{"compound": "hexagonal manganese bismuthide (MnBi)", "space_group": "P6_3/mmc", "system": "(10-10) slab, 7.5 Å film", "method": "PBE", "net spin moment [Bohr magnetons per atom]": 1.81}
{"compound": "CoPd2Ni3", "space_group": "Amm2", "system": "(010) surface, 3.7 Å film", "method": "WC", "net spin moment [Bohr magnetons per atom]": 0.84}
{"compound": "hexagonal PdIr3Co12", "space_group": "P-6m2", "method": "r2SCAN", "net spin moment [Bohr magnetons per atom]": 1.47}
{"compound": "hexagonal CoAg (11-20) surface", "space_group": "P-6m2", "system": "4.1 Å film", "method": "PBE", "net spin moment [Bohr magnetons per atom]": 0.94}
{"compound": "hexagonal close-packed nickel (10-10) surface", "system": "4.2 Å film", "method": "vdW-DF-cx", "net spin moment [Bohr magnetons per atom]": 0.66}
{"compound": "orthorhombic iron monoboride (FeB)", "space_group": "Cmcm", "system": "(001) slab, 5.9 Å film", "method": "r2SCAN", "net spin moment [Bohr magnetons per atom]": 0.89}
{"compound": "tetragonal dimanganese antimonide (Mn2Sb)", "space_group": "P4/nmm", "system": "(100) slab, 3.9 Å film", "method": "PBEsol", "remark": "not the ground state", "net spin moment [Bohr magnetons per atom]": 2.31}
{"compound": "rhombohedral TiAlGa2O6", "space_group": "R3", "method": "PBE", "net spin moment [Bohr magnetons per atom]": 0.10}
{"compound": "IrCuAl2", "system": "(110) film, about 8 Å thick, with Ti for the outermost Al", "method": "PBE", "net spin moment [Bohr magnetons per atom]": 0.02}
{"compound": "InCrFe2O4Cl4", "system": "freestanding sheet", "method": "RPBE", "remark": "not the ground state", "net spin moment [Bohr magnetons per atom]": 0.97}
{"compound": "L12 Fe3Pd", "space_group": "Pm-3m", "method": "AM05", "net spin moment [Bohr magnetons per atom]": 2.14}
{"compound": "rhombohedral Bi2RuFeO6", "space_group": "R3", "method": "PBEsol", "net spin moment [Bohr magnetons per atom]": 0.39}
{"compound": "tetragonal FeCo4 (110) surface", "space_group": "I4/mmm", "system": "3.5 Å film", "method": "PBE", "net spin moment [Bohr magnetons per atom]": 2.03}
{"compound": "B2 CoFe", "space_group": "Pm-3m", "method": "LDA", "net spin moment [Bohr magnetons per atom]": 2.22, "experiment": "saturation moment per atom 2.35 μB (CsCl type (B2), atomically ordered)"}
{"compound": "cubic CsRbKCrF6", "space_group": "F-43m", "method": "r2SCAN", "net spin moment [Bohr magnetons per atom]": 0.30}
{"compound": "orthorhombic Co2PtAl (110) surface", "space_group": "Pmmm", "system": "6.4 Å film", "method": "PBEsol", "net spin moment [Bohr magnetons per atom]": 0.75}
{"compound": "orthorhombic vanadium(III) oxide bromide (VOBr)", "space_group": "Pmmn", "method": "r2SCAN+rVV10", "net spin moment [Bohr magnetons per atom]": 0.67}
{"compound": "marcasite-type cobalt ditelluride", "method": "PBE", "remark": "doubtful", "net spin moment [Bohr magnetons per atom]": 0.21}
{"compound": "tetragonal MnFeNi2 (100) surface", "space_group": "I-4m2", "system": "7.0 Å film", "method": "PBE", "remark": "not the ground state", "net spin moment [Bohr magnetons per atom]": 1.85}
{"compound": "titanium monosilicide (TiSi)", "system": "slab cut parallel to the (001) plane, about 10 Å thick, with Al for the outermost Si", "method": "PBEsol", "net spin moment [Bohr magnetons per atom]": 0.15}
{"compound": "cubic cobalt ferrite (CoFe2O4)", "space_group": "Fd-3m", "method": "PBE+U", "net spin moment [Bohr magnetons per atom]": 1.86, "experiment": "saturation moment per atom 0.529 μB (spinel, 0 K)"}
{"compound": "cubic cobalt metal (Co)", "space_group": "Fm-3m", "system": "(001) slab, 10.4 Å film", "method": "PW91", "net spin moment [Bohr magnetons per atom]": 1.68}
{"compound": "CrGeTe2", "space_group": "P-3m1", "method": "LDA", "net spin moment [Bohr magnetons per atom]": 1.00}
{"compound": "rhombohedral V3MoO6", "space_group": "R3", "method": "vdW-DF", "remark": "doubtful", "net spin moment [Bohr magnetons per atom]": 0.30}